AlN [P42/mnm], -2% biaxial strain in the (110) plane by DFT-LDA => energy relative to the unstrained cell 12.36 meV/atom, mean in-plane stress, positive in tension -9.594 GPa
rhombohedral Mg<sub>2</sub>Pb<sub>3</sub>S<sub>3</sub>Se<sub>2</sub> [R-3m], +2% biaxial strain in the (10-10) plane by DFT (PBEsol) => energy relative to the unstrained cell 5.806 meV/atom, mean in-plane stress, positive in tension 1.946 GPa